{"formula": "O6 Se1 Te1", "sg": "R-3, No. 148", "case": "+1.2% uniaxial strain along [0001]", "xc": "r²SCAN", "static dielectric constant ε_0": 17.4}
{"formula": "Sb1 Sc1 Se3", "sg": "P21/m, No. 11", "xc": "PBEsol", "remark": "doubtful", "static dielectric constant ε_0": 40.6}
{"formula": "Al3 In4 P7", "sg": "R3m, No. 160", "xc": "PBEsol", "remark": "doubtful", "static dielectric constant ε_0": 12.3}
{"formula": "Ba1 Cd1 O1 Te1", "sg": "P63mc, No. 186", "xc": "PBEsol", "static dielectric constant ε_0": 12.3}
{"formula": "Ba2 Hf1 O4", "sg": "I4/mmm, No. 139", "case": "on the lattice of Ba2GeO4", "xc": "r²SCAN", "static dielectric constant ε_0": 19.5}
{"formula": "Ag2 Al1 F6 Na1", "sg": "R-3, No. 148", "xc": "r²SCAN", "static dielectric constant ε_0": 8.4}
{"formula": "Mg1 Se4 Te2 Zn5", "sg": "Cm, No. 8", "xc": "r²SCAN", "remark": "doubtful", "static dielectric constant ε_0": 9.5}
{"formula": "Be1 S1 Se5 Zn5", "sg": "Pm, No. 6", "xc": "PBEsol", "static dielectric constant ε_0": 9.8}